Simulation summary

LaPd2SbP [P4/nmm] / r2SCAN+SOC (remark: doubtful) / density of states within about 0.2 eV of the Fermi level 0.346 states/eV per atom
Mg-La-Au-Zn compound MgLaAu₂Zn₂ [P-3m1, trigonal], (10-10) face, thickness t = 15.5 Å / DFT (r2SCAN) / work function 4.15 eV
SiGe [Cm] / hybrid DFT (HSE06) / computed widest gap near the Fermi level 1.168 eV / computed gap between filled and empty levels 1.168 eV [experimental value: Si0.5Ge0.5 (alloy, amorphous): optical gap = 1.45 eV (film, hydrogenated a-Si,Ge:H, about 50 at.% Ge, glow discharge, Tauc plot)]
Bi₃SbSe₄Cl₄ [Cm, monoclinic] / rVV10 / hole mass (harmonic mean over directions) 0.701 m_e / shear modulus (Hill average) 11.67 GPa / Young's modulus (Hill average) 30.17 GPa / highest zone-centre vibration of the computed cell 189.4 cm⁻¹ / energy of mixing from SbSeCl and BiSeCl in the P21/m structure -2.151 meV/atom / Poisson's ratio (Hill average) 0.292
Ca2Y4Au4ZnAgIn6 [Imm2] / hybrid DFT (HSE06) / volume 23.1 Å³ per atom
Y8CoCu3S4 [Cm] / DFT-PBEsol / volume 20.5 Å³ per atom
TiV6Mn2 [C2/m], (100) surface, 4.4 Å film / DFT-PBEsol (remark: doubtful) / work function 4.02 eV
Cu3Au-type Pt₃In, bismuth substitutional on indium, 1 out of 8 / DFT (r2SCAN) / substitution energy 1.33 eV
ZrFe₄Si₂ (zirconium iron silicide) [P4₂/mnm, tetragonal], (001) face, thickness t = 7.3 Å / PBEsol+DMFT / largest lasting moment of a d shell in the paramagnet 2.052 μB / largest instantaneous moment of a d shell 2.477 μB
Ca-Pd-Ga-Sn compound Ca₂Pd₄Ga₃Sn [P-4m2, tetragonal], neutral tin antisite on the palladium site (site 2 of 3), 30-atom host supercell / DFT-PBEsol / density of states within about 0.4 eV of the Fermi level 0.457 states/eV per atom
Heusler UNi₂Sn, neutral tin-site vacancy, 32-atom host supercell / DFT-PBEsol (remark: doubtful) / mean outward shift of the defect site's first shell of neighbours 0.110 Å / largest shift of a host atom 0.167 Å
MgCu₂P₂O₈ [C2, monoclinic], neutral oxygen-site vacancy (site 2 of 4), 52-atom supercell, referenced to the pure elements / DFT (r2SCAN) / formation energy 4.06 eV